First-principles data

1. Sc$_3$AlIn$_2$N$_6$ in Cm, no. 8: optB86b-vdW (remark: doubtful) hole mass (harmonic mean over directions) 0.641 m_e
2. Cd3HgZnSe5 in Cm: GLLB-SC hole mass (harmonic mean over directions) 0.186 m_e
3. SnGeSi$_6$O$_{16}$ in C2, no. 5: RPBE hole mass (harmonic mean over directions) 3.284 m_e, energy of mixing from GeSi3O8 and SnSi3O8 in the C2 structure 1.712 meV/atom
4. CsTlSnCl6 in F-43m: LDA (remark: doubtful) hole mass (harmonic mean over directions) 1.706 m_e
5. InScZnO$_4$ in R3m, no. 160: PBEsol hole mass (harmonic mean over directions) 1.902 m_e, shear modulus (Hill average) 53.63 GPa, Young's modulus (Hill average) 144.3 GPa, elastic constant C11 249.2 GPa, elastic constant C12 155.3 GPa
6. CuI in P3m1, no. 156: PBE+D3(BJ) hole mass (harmonic mean over directions) 0.642 m_e [expt.: CuI (F-43m): hole mass = 1.4 m_e (from emission band temperature shift, exciton-electron collision emission)]
7. W$_3$S$_5$Te in Cm, no. 8, sheet, 2 monolayers: PBE+D3(BJ) hole mass (harmonic mean over directions) 1.469 m_e
8. NiSnBr$_6$ in R3, no. 146: rev-vdW-DF2 (remark: doubtful) hole mass (harmonic mean over directions) 2.777 m_e
9. WSSe in P$\bar{3}$m1, no. 164, sheet, layer count 1: optB88-vdW (remark: doubtful) hole mass (harmonic mean over directions) 0.505 m_e
10. CsRbNaScF$_6$ in F$\bar{4}$3m, no. 216: revPBE (remark: doubtful) hole mass (harmonic mean over directions) 5.898 m_e
11. 2H-MoTe$_2$ in P6$_3$/mmc, no. 194, sheet, layer count 1: r2SCAN+rVV10 (remark: doubtful: two programs disagree under rev-vdW-DF2) hole mass (harmonic mean over directions) 0.626 m_e
12. AlIn$_2$GaN$_4$ in Cm, no. 8: PBEsol hole mass (harmonic mean over directions) 0.249 m_e
13. BiSbTe$_3$ in C2/m, no. 12, sheet, 2 monolayers: PBE+D3(BJ) hole mass (harmonic mean over directions) 0.200 m_e
14. Mg$_2$Zn$_2$SnGe$_3$O$_{12}$ in R3, no. 146: PBE (remark: doubtful) hole mass (harmonic mean over directions) 2.475 m_e
15. In$_2$Ga$_4$ScAlO$_{12}$ in P1, no. 1: PBE (remark: doubtful) hole mass (harmonic mean over directions) 0.817 m_e
16. Ge$_2$Se$_3$S in P1, no. 1: PBE (remark: doubtful) hole mass (harmonic mean over directions) 3.088 m_e
17. SnGe$_2$O$_6$ in C2, no. 5: rSCAN (remark: doubtful) hole mass (harmonic mean over directions) 2.239 m_e
18. InGaS$_2$ in P6$_3$mc, no. 186, sheet, layer count 1: optB88-vdW hole mass (harmonic mean over directions) 3.590 m_e
19. SiGeCO$_2$ in C222$_1$, no. 20: PBE+D3(BJ) (remark: doubtful) hole mass (harmonic mean over directions) 1.029 m_e
20. NaGeNO in Pca2$_1$, no. 29: PBEsol (remark: doubtful) hole mass (harmonic mean over directions) 2.970 m_e
21. ZnCdGeSiO6 in R3: rSCAN (remark: doubtful) hole mass (harmonic mean over directions) 2.658 m_e
22. GeSb$_2$Se$_2$Te$_2$ in R3m, no. 160: LDA hole mass (harmonic mean over directions) 0.244 m_e
23. CdSnSiGeO7 in P1: r2SCAN (remark: doubtful) hole mass (harmonic mean over directions) 2.247 m_e
24. LaOI in P4/nmm, no. 129: PBE+D3(BJ) hole mass (harmonic mean over directions) 0.648 m_e